formula; space group; functional; K_0 [GPa]
potassium lanthanum niobium oxide (KLaNb2O6); P4/mmm; SevenNet-l3i5 (machine-learned potential); 167